First-principles data

O interstitial near the amorphous Al$_2$O$_3$/amorphous InGaZnO$_4$ interface (distance to interface 2 = 5.0 Å, in a-Al$_2$O$_3$, local coordination 2 Al + 1 O at q = 0, 3 Al at q = -2) was studied in HSE06 hybrid DFT (remark: one site in one model; this method missed its lab check), where its isotropic hyperfine coupling constant A$_{iso}$ of the 17O nucleus with the most spin density, charge state -1 equals -71.4 MHz.